Simulation summary

| Crystal | Symmetry | Case | Method | Result |
|---|---|---|---|---|
| Mg6NiPd4Pt | I4/mmm, No. 139 | +0.8% uniaxial strain along [001] | HSE06 | N(E) within ~0.4 eV of EF 0.237 states/eV per atom; strain energy Es 0.236 meV per atom; σ (uniaxial, tension positive) 0.698 GPa |
| CCo3In | Pm-3m, No. 221 | - | WC | N(E) within ~0.4 eV of EF 0.882 states/eV per atom |
| Ga3HfNb2Ni6 | Immm, No. 71 | - | LDA | N(E) within ~0.4 eV of EF 0.668 states/eV per atom |
| AgAs3Cu2Sr3 | R32, No. 155 | - | LDA | N(E) within ~0.4 eV of EF 0.227 states/eV per atom |